Relaxed structures from a DFT study of Al on Mg's site next to interstitial H in MgO (Fm-3m)

They can include metastable forms, forms that only their symmetry keeps from distorting, and reference structures, such as a clean host or a free molecule. Many lattices were held, and may come from another functional. Learned potentials proposed many of the starting structures, and made any amorphous part.

A supercell with the defect (1 Al, 1 H, 38 Mg and 39 O atoms), relaxed in r2SCAN:
79
Lattice="-6.3057 4.2038 -6.3057 4.2038 6.3057 -6.3057 6.3057 -4.2038 -6.3057" pbc="T T T"
Mg 2.094 4.213 -14.72
O 4.203 4.225 -14.732
Mg 6.299 4.193 -14.719
O 2.123 6.316 -14.691
Mg 4.202 6.303 -14.718
O 4.092 2.222 -12.719
O -0.004 2.11 -12.605
Mg 2.095 2.116 -12.618
Mg 6.288 2.072 -12.565
O 8.401 2.097 -12.591
Mg -0.002 4.215 -12.622
O 2.082 4.232 -12.605
Mg 4.189 4.22 -12.629
O -0.003 6.322 -12.621
Mg 2.101 6.314 -12.612
O 4.208 6.3 -12.6
Mg 0.009 8.43 -12.597
O 6.312 4.222 -12.484
H 5.375 1.067 -11.447
Mg 6.28 -0.084 -10.537
O -0.011 0.01 -10.521
Mg 2.083 -0.019 -10.497
O 8.384 0.012 -10.516
Mg 0.017 2.109 -10.516
O 2.124 2.112 -10.514
Mg 4.254 2.073 -10.532
Mg 8.42 2.124 -10.49
O -2.154 2.177 -10.505
Mg -2.076 4.227 -10.502
O 0.005 4.211 -10.514
Mg 2.107 4.201 -10.516
O 4.334 4.228 -10.508
Al 6.336 4.266 -10.48
O -2.122 6.295 -10.511
Mg -0.008 6.303 -10.505
O 2.104 6.292 -10.505
Mg 4.192 6.31 -10.501
Mg -2.114 8.406 -10.517
O -0.043 8.364 -10.509
O 4.054 -0.169 -10.387
O 6.457 2.48 -10.357
O 0.005 2.069 -8.457
O 6.315 4.281 -8.459
O 4.19 -2.139 -8.365
Mg 6.293 -2.108 -8.407
O 2.076 -0.019 -8.373
Mg 4.188 -0.021 -8.402
O 6.301 0.01 -8.435
Mg -2.083 2.128 -8.387
Mg 2.118 2.093 -8.421
O 4.222 2.102 -8.422
Mg 6.325 2.126 -8.396
Mg -4.189 4.235 -8.366
O -2.093 4.221 -8.401
Mg 0.019 4.188 -8.425
O 2.148 4.199 -8.449
Mg 4.214 4.208 -8.409
O -4.234 6.306 -8.444
Mg -2.111 6.318 -8.41
O -0.001 6.311 -8.389
Mg 2.095 6.294 -8.387
O 0.131 4.035 -6.459
Mg 4.209 -2.105 -6.299
Mg 2.109 0 -6.315
O 4.214 -0.001 -6.307
O -2.106 2.098 -6.306
Mg 0.016 2.065 -6.339
O 2.138 2.058 -6.297
Mg 4.212 2.097 -6.318
O -4.207 4.211 -6.296
Mg 2.113 4.183 -6.327
O 4.209 4.201 -6.316
Mg 4.2 6.306 -6.306
Mg -2.038 4.246 -6.243
O 2.112 -0.116 -4.194
Mg -2.135 2.064 -4.189
O 0.005 2.067 -4.208
Mg 2.098 2.112 -4.212
O 0 0.004 -2.097

A supercell with the defect (1 Al, 1 H, 38 Mg and 39 O atoms), relaxed in HSE06:
79
Lattice="-6.3057 4.2038 -6.3057 4.2038 6.3057 -6.3057 6.3057 -4.2038 -6.3057" pbc="T T T"
Mg 2.095 4.213 -14.719
O 4.203 4.225 -14.732
Mg 6.299 4.194 -14.72
O 2.123 6.316 -14.691
Mg 4.201 6.303 -14.718
O 4.093 2.22 -12.717
O -0.004 2.11 -12.605
Mg 2.095 2.115 -12.618
Mg 6.29 2.074 -12.566
O 8.4 2.097 -12.591
Mg -0.002 4.215 -12.623
O 2.082 4.232 -12.605
Mg 4.189 4.22 -12.628
O -0.004 6.322 -12.622
Mg 2.101 6.314 -12.612
O 4.208 6.3 -12.6
Mg 0.009 8.43 -12.596
O 6.312 4.222 -12.482
H 5.379 1.067 -11.443
Mg 6.282 -0.087 -10.535
O -0.011 0.01 -10.521
Mg 2.084 -0.019 -10.497
O 8.383 0.012 -10.516
Mg 0.018 2.109 -10.516
O 2.124 2.113 -10.514
Mg 4.253 2.075 -10.53
Mg 8.419 2.125 -10.49
O -2.155 2.178 -10.505
Mg -2.076 4.226 -10.502
O 0.005 4.211 -10.514
Mg 2.106 4.201 -10.516
O 4.335 4.228 -10.508
Al 6.336 4.267 -10.479
O -2.122 6.295 -10.511
Mg -0.008 6.303 -10.506
O 2.104 6.292 -10.505
Mg 4.193 6.31 -10.501
Mg -2.114 8.406 -10.517
O -0.044 8.363 -10.509
O 4.054 -0.169 -10.388
O 6.457 2.484 -10.357
O 0.005 2.069 -8.458
O 6.314 4.282 -8.46
O 4.19 -2.139 -8.365
Mg 6.293 -2.109 -8.407
O 2.076 -0.019 -8.373
Mg 4.187 -0.021 -8.403
O 6.302 0.01 -8.435
Mg -2.084 2.128 -8.388
Mg 2.117 2.093 -8.421
O 4.222 2.102 -8.422
Mg 6.325 2.127 -8.397
Mg -4.189 4.234 -8.366
O -2.093 4.221 -8.401
Mg 0.018 4.188 -8.425
O 2.148 4.199 -8.45
Mg 4.214 4.209 -8.409
O -4.234 6.306 -8.444
Mg -2.111 6.318 -8.41
O -0.001 6.312 -8.389
Mg 2.095 6.294 -8.387
O 0.13 4.035 -6.459
Mg 4.208 -2.105 -6.299
Mg 2.11 -0.001 -6.315
O 4.214 -0.001 -6.308
O -2.106 2.098 -6.306
Mg 0.016 2.065 -6.34
O 2.139 2.057 -6.296
Mg 4.212 2.097 -6.319
O -4.207 4.211 -6.296
Mg 2.113 4.183 -6.327
O 4.208 4.201 -6.316
Mg 4.2 6.306 -6.306
Mg -2.039 4.245 -6.244
O 2.112 -0.119 -4.194
Mg -2.135 2.064 -4.19
O 0.006 2.066 -4.208
Mg 2.099 2.113 -4.212
O 0 0.005 -2.096

A supercell with the defect (1 Al, 1 H, 38 Mg and 39 O atoms), relaxed in PBEsol:
79
Lattice="-6.3057 4.2038 -6.3057 4.2038 6.3057 -6.3057 6.3057 -4.2038 -6.3057" pbc="T T T"
Mg 2.096 4.212 -14.718
O 4.204 4.225 -14.732
Mg 6.3 4.195 -14.719
O 2.122 6.316 -14.691
Mg 4.202 6.303 -14.717
O 4.093 2.22 -12.718
O -0.003 2.11 -12.606
Mg 2.094 2.115 -12.618
Mg 6.291 2.074 -12.57
O 8.402 2.097 -12.592
Mg -0.001 4.214 -12.622
O 2.083 4.231 -12.605
Mg 4.19 4.22 -12.629
O -0.003 6.322 -12.62
Mg 2.101 6.314 -12.611
O 4.208 6.3 -12.599
Mg 0.009 8.43 -12.597
O 6.312 4.221 -12.486
H 5.372 1.066 -11.45
Mg 6.284 -0.08 -10.532
O -0.01 0.01 -10.521
Mg 2.082 -0.018 -10.496
O 8.385 0.012 -10.515
Mg 0.016 2.109 -10.517
O 2.123 2.112 -10.514
Mg 4.249 2.074 -10.529
Mg 8.421 2.122 -10.491
O -2.153 2.175 -10.505
Mg -2.076 4.227 -10.503
O 0.005 4.211 -10.515
Mg 2.109 4.2 -10.517
O 4.333 4.227 -10.508
Al 6.336 4.266 -10.48
O -2.121 6.296 -10.512
Mg -0.007 6.303 -10.506
O 2.104 6.291 -10.504
Mg 4.192 6.311 -10.5
Mg -2.113 8.406 -10.517
O -0.042 8.365 -10.509
O 4.056 -0.165 -10.387
O 6.454 2.472 -10.36
O 0.004 2.07 -8.457
O 6.314 4.279 -8.459
O 4.191 -2.138 -8.365
Mg 6.292 -2.107 -8.407
O 2.076 -0.017 -8.373
Mg 4.188 -0.019 -8.401
O 6.302 0.01 -8.432
Mg -2.084 2.126 -8.389
Mg 2.116 2.094 -8.419
O 4.221 2.103 -8.42
Mg 6.325 2.124 -8.395
Mg -4.189 4.235 -8.367
O -2.094 4.221 -8.402
Mg 0.018 4.189 -8.427
O 2.148 4.199 -8.449
Mg 4.214 4.208 -8.408
O -4.234 6.307 -8.444
Mg -2.111 6.318 -8.412
O 0 6.311 -8.39
Mg 2.096 6.293 -8.388
O 0.129 4.039 -6.458
Mg 4.209 -2.106 -6.299
Mg 2.109 0 -6.314
O 4.214 -0.002 -6.306
O -2.106 2.098 -6.306
Mg 0.014 2.066 -6.338
O 2.137 2.059 -6.296
Mg 4.212 2.098 -6.317
O -4.206 4.211 -6.296
Mg 2.114 4.184 -6.326
O 4.209 4.202 -6.316
Mg 4.201 6.306 -6.306
Mg -2.042 4.243 -6.248
O 2.112 -0.112 -4.194
Mg -2.134 2.065 -4.189
O 0.005 2.067 -4.208
Mg 2.098 2.111 -4.212
O 0.001 0.004 -2.097

A supercell with the defect (1 Al, 1 H, 38 Mg and 39 O atoms), relaxed in RPBE:
79
Lattice="-6.3057 4.2038 -6.3057 4.2038 6.3057 -6.3057 6.3057 -4.2038 -6.3057" pbc="T T T"
Mg 2.096 4.212 -14.718
O 4.204 4.225 -14.732
Mg 6.3 4.194 -14.715
O 2.123 6.316 -14.69
Mg 4.202 6.304 -14.716
O 4.092 2.219 -12.72
O -0.004 2.11 -12.606
Mg 2.093 2.115 -12.619
Mg 6.287 2.067 -12.57
O 8.402 2.096 -12.593
Mg -0.001 4.214 -12.621
O 2.083 4.231 -12.605
Mg 4.189 4.22 -12.629
O -0.002 6.323 -12.619
Mg 2.101 6.314 -12.609
O 4.208 6.3 -12.598
Mg 0.01 8.43 -12.597
O 6.311 4.217 -12.489
H 5.365 1.067 -11.457
Mg 6.281 -0.065 -10.536
O -0.009 0.01 -10.521
Mg 2.082 -0.018 -10.496
O 8.385 0.015 -10.516
Mg 0.017 2.109 -10.517
O 2.124 2.11 -10.514
Mg 4.249 2.067 -10.532
Mg 8.423 2.121 -10.491
O -2.152 2.171 -10.505
Mg -2.077 4.227 -10.503
O 0.006 4.21 -10.516
Mg 2.113 4.198 -10.517
O 4.329 4.222 -10.509
Al 6.335 4.26 -10.481
O -2.122 6.296 -10.512
Mg -0.006 6.303 -10.505
O 2.105 6.291 -10.504
Mg 4.193 6.311 -10.5
Mg -2.113 8.406 -10.516
O -0.041 8.367 -10.508
O 4.058 -0.16 -10.387
O 6.453 2.461 -10.361
O 0.005 2.071 -8.456
O 6.315 4.276 -8.458
O 4.191 -2.138 -8.366
Mg 6.292 -2.104 -8.409
O 2.076 -0.017 -8.372
Mg 4.188 -0.018 -8.398
O 6.301 0.012 -8.432
Mg -2.083 2.126 -8.388
Mg 2.116 2.093 -8.418
O 4.221 2.102 -8.419
Mg 6.324 2.123 -8.392
Mg -4.189 4.236 -8.368
O -2.094 4.22 -8.402
Mg 0.019 4.189 -8.428
O 2.148 4.198 -8.449
Mg 4.214 4.206 -8.409
O -4.234 6.308 -8.445
Mg -2.111 6.318 -8.414
O 0 6.31 -8.39
Mg 2.096 6.292 -8.388
O 0.13 4.044 -6.456
Mg 4.209 -2.108 -6.299
Mg 2.109 0 -6.312
O 4.213 -0.002 -6.304
O -2.105 2.101 -6.305
Mg 0.014 2.068 -6.336
O 2.137 2.06 -6.296
Mg 4.213 2.098 -6.316
O -4.205 4.211 -6.297
Mg 2.116 4.185 -6.326
O 4.211 4.202 -6.316
Mg -2.041 4.246 -6.247
O 2.111 -0.111 -4.194
Mg -2.132 2.067 -4.189
O 0.004 2.071 -4.209
Mg 2.095 2.113 -4.212
O 0.001 0.004 -2.098
Mg -0.002 0 -0.002
